DFT results

At the r2SCAN meta-GGA level, S as a dilute alloying solute in ScPtZn in Cmcm (remark: it replaces Pt) shows a solution energy at the solubility limit of 1.57 eV and a volume difference relative to the pure host of 3.6 Å³ per solute atom. According to HSE06 hybrid DFT, the Na–Ga complex (Na_i–Ga_Si) in diamond cubic Si in Fd-3m (remark: shallow levels aren't counted) has an only stable charge state of 0 e. According to r2SCAN meta-GGA, the (10-11) surface of SmAu3Al7 in R-3c (ending in Al over AuAl and Al) has a WF of 4.28 eV. At the r²SCAN+rVV10 level, a (110) slab of MgCdTe2 in I-42d (outermost layer MgCdTe2, subsurface MgCdTe2) shows a surface formation energy of 0.42 J m-2. According to r²SCAN with HSE06 band edges, substitutional O on the F site (OF) in CsSbF6 in R-3 has a (+1/0) defect level above the top of the valence band of 1.83 eV, a (+1/0) defect level below the bottom of the conduction band of 6.02 eV, a (0/-1) defect level above the top of the valence band of 5.13 eV and a (0/-1) defect level below the bottom of the conduction band of 2.72 eV. According to HSE06 hybrid DFT, Ti hopping between interstitial positions in zircon-type HfSiO4 in I41/amd (+2 charge state, unpaired electrons: 2) has a migration barrier along [0 0 1] of 0.33 eV. At the r2SCAN meta-GGA level, the (100) surface of Fe2AuAl3 in P4/mmm (ending in half a plane of Al over Fe2Au) shows a WF of 4.12 eV. According to r2SCAN meta-GGA, a disordered solid solution of CdSi(As1−xPx)2 (x = 0.375) in I-42d has a formation energy of -0.23 eV atom⁻¹. According to r²SCAN with HSE06 band edges, substitutional Li on the Zn site (LiZn) in Cu6Zn3Sn3Se4S8 in Cm (Wyck. 2a, frac. coords. 0.84 0 0.17, most defect-favoring growth limit) has a ΔEf(q = 0) with the Fermi energy at the VBM of 0.54 eV and a ΔEf(q = -1) with the Fermi energy at the VBM of 0.59 eV. At the HSE06 hybrid DFT level, a Cd vacancy defect (VCd) in Cd2Si2AsP3 in C2 shows a (-1/-2) defect level above the top of the valence band of 0.54 eV and a (-1/-2) defect level below the bottom of the conduction band of 1.38 eV. According to r²SCAN with HSE06 band edges, an O vacancy defect (VO) in argutite (GeO2) (Δμ at the growth limit of lowest defect ΔHf) (remark: further charges may be stable) has a ΔEf(q = +2) with the Fermi energy at the VBM of -2.64 eV, a ΔEf(q = +1) with the Fermi energy at the VBM of -0.13 eV and a ΔEf(q = 0) with the Fermi energy at the VBM of 2.31 eV. According to r²SCAN with HSE06 band edges, an interstitial H atom (H_i) in Ba(BF4)2 in C2/m (Δμ at the growth limit of lowest defect ΔHf) has a ΔEf(q = +1) with the Fermi energy at the VBM of -3.45 eV, a ΔEf(q = 0) with the Fermi energy at the VBM of 3.33 eV and a ΔEf(q = -1) with the Fermi energy at the VBM of 8.95 eV. According to HSE06 hybrid DFT, a (1-10) slab of MgSnF4 in P-1 (outermost layer half a layer of Sn2F2, subsurface F, from the bulk band edges) has an IP of 6.71 eV. According to r²SCAN+rVV10 with HSE06 band edges, a Sn-on-S antisite (SnS) in 4H-SnS2 in P63mc (crystallographic site 2a located at 0, 0, 0.12) (remark: further charges may be stable) has a (+4/+2) defect level above the top of the valence band of 1.47 eV and a (+4/+2) defect level below the bottom of the conduction band of 0.68 eV. At the r²SCAN with HSE06 band edges level, substitutional F on the S site (FS) in Ga4SnS7 in Pc (crystallographic site 2a located at 0.36, 0.42, 0.69) (remark: further charges may be stable) shows a (+1/-1) defect level above the top of the valence band of 2.11 eV, a (+1/-1) defect level below the bottom of the conduction band of 1.13 eV, a (-1/-3) defect level above the top of the valence band of 2.88 eV and a (-1/-3) defect level below the bottom of the conduction band of 0.37 eV. At the r2SCAN meta-GGA level, a (01-12) slab of V3Cr3Ga2 in R32 (outermost layer half a layer of Ga, subsurface VCr) shows an azimuthally averaged tensile surface stress of 1.3 N/m. At the HSE06 hybrid DFT level, Mg vacancy in Mg3WN4 in Pmn21 (site 2a at 0 0.16 0) shows a (-1/-2) defect level above the top of the valence band of 1.41 eV and a (-1/-2) defect level below the bottom of the conduction band of 3.41 eV. At the r2SCAN meta-GGA level, Zn5SeS4 in I-4m2 shows a formation energy of -0.95 eV atom⁻¹. At the HSE06 hybrid DFT level, O vacancy in Mg3WO6 in R-3 (site 18f at 0.02 0.2 0.4) (remark: further charges may be stable) shows a (+2/+1) defect level above the top of the valence band of 3.81 eV, a (+2/+1) defect level below the bottom of the conduction band of 1.00 eV, a (+1/0) defect level above the top of the valence band of 4.21 eV and a (+1/0) defect level below the bottom of the conduction band of 0.60 eV. According to HSE06 hybrid DFT, a (001) slab of Cu4CdZnSn2S8 in P-42m (outermost layer half a layer of Cu, subsurface 2 S and ZnSn, from the bulk band edges) has a conduction band minimum below the vacuum level of 4.37 eV. According to DD-RSH-CAM, an interstitial H atom (H_i) in GeTa2O6 in Cc has a (+1/-1) defect level above the top of the valence band of 3.09 eV and a (+1/-1) defect level below the bottom of the conduction band of 0.75 eV. According to HSE06 hybrid DFT, Hf on In's site next to W on In's site in InGaZnO4 in P2/m (an ordered alloy) (remark: Hf_In–W_In(+4) may not be converged) has a (+4/+3) defect level above the top of the valence band of 1.87 eV and a (+4/+3) defect level below the bottom of the conduction band of 1.11 eV. According to HSE06 hybrid DFT, a (11-1) slab of LuYO3 in C2 (outermost layer O, subsurface LuO, O and 2 Y, from the bulk band edges) has an IP of 5.83 eV. According to PBE0, the Ti–Si complex (TiAl–SiAl) in w-AlN has an E_bind ((Si_Al–Ti_Al)⁺² formed from Si_Al⁺¹ + Ti_Al⁺¹, > 0 is attractive) of -0.55 eV, an E_bind ((Si_Al–Ti_Al)⁺¹ formed from Si_Al⁺¹ + Ti_Al⁰, > 0 is attractive) of 0.13 eV and an E_bind ((Si_Al–Ti_Al)⁰ formed from Si_Al⁺¹ + Ti_Al⁻¹, > 0 is attractive) of 0.71 eV. According to HSE06 hybrid DFT, NpBr4 in C2/m has a computed Eg (monolayer) of 2.25 eV. At the r²SCAN+rVV10 level, a (001) slab of NaInI4 in P21/c (outermost layer I, subsurface I and Na) shows a shift of the outer I atoms toward the vacuum, relative to the slab midplane of 0.08 Å. At the r²SCAN+rVV10 level, 8H-CdI2 in P3m1 shows a formation energy of -0.71 eV atom⁻¹. Measurements on CdI2 (phase not stated) find a formation enthalpy of -48 kcal/mol (298 K). At the r²SCAN with HSE06 band edges level, substitutional Mg on the Cu site (MgCu) in kesterite Cu2ZnSnSe4 in I-4 (2c site (0, 0.5, 0.25), most favorable growth conditions for this defect) shows a ΔEf(q = +1) with the Fermi energy at the VBM of -0.03 eV and a ΔEf(q = 0) with the Fermi energy at the VBM of 0.75 eV. According to r2SCAN meta-GGA, a (100) slab of zircon-type YAsO4 in I41/amd (outermost layer O, subsurface YAsO2) has an energy of occupied surface states above the valence band maximum of 0.41 eV and an azimuthally averaged tensile surface stress of 1.5 N/m. According to r²SCAN+rVV10 with HSE06 band edges, substitutional Sb on the Te site (SbTe) in InGeTe3 in P-31m (remark: further charges may be stable) has a ZPL energy for electron capture by the 0 charge state of 0.67 eV, a Franck–Condon relaxation energy on electron trapping by the 0 charge state of 0.13 eV, a mean energy of the phonons coupled to electron capture by a center of charge 0 of 16 meV, a Huang–Rhys factor S (lower bound, electron capture, q = 0) of 7.9, a classical electron capture barrier ΔEb (initial charge 0) of 0.58 eV and an emission peak energy for radiative electron capture in charge state 0 of 0.54 eV. At the r²SCAN with HSE06 band edges level, Li on Zn's site in wurtzite ZnO in P63mc (in the growth that favours it most) (remark: further charges may be stable) shows an E_form (EF at midgap) of 0.76 eV. At the r2SCAN meta-GGA level, the (10-10) surface of BaPt3Au2 in P6/mmm (ending in half a plane of BaPt over Au) shows a WF of 2.77 eV.